DFT results

compound, symmetry, method, remark, enthalpy of formation [eV atom⁻¹]
Ga7N2P2Sb3, R3m, GGA-PBEsol, -, 0.01
CrTl₂F₆, P3̄m1, LDA, -, -2.59
Hf₂NbCr₃N₆, P3m1, r²SCAN, -, -1.24
CuCoSr₂P₂, P6̄m2, HSE06, -, -0.64
Al₆Cu₂IrPt, P3m1, HSE06, doubtful: it includes the strain energy of another functional's geometry, -0.71
TiW₂Se₄Te₂, P3m1, rVV10, -, -0.40
Sc₅As₄Te, Immm, vdW-DF, doubtful: it includes the strain energy of another functional's geometry, -1.36
Ba₃GeAlSn₂, Imm2, PET-MAD-S 1.6 (machine-learned potential), -, -0.71
K₃BBi₂, C2/c, HSE06, -, -0.09
Ga₂Cu₄HfSc, P4/mmm, GGA-PBEsol, -, -0.16
In4NPAs2, P3m1, LDA, doubtful: it includes the strain energy of another functional's geometry, -0.08
Al₃Co₄Ta, P4/mmm, RPA@PBEsol, doubtful: it includes the strain energy of another functional's geometry, -0.40
Au₆BBi₂, Fm3̄m, rev-vdW-DF2, -, 0.17
AlCuCo, F4̄3m, PET-OMat-S (machine-learned potential), -, 0.20
Al₂GaBN₄, Imm2, PET-OMat-S (machine-learned potential), -, -0.68
W₂HfS₈, P3̄m1, LDA, -, -0.60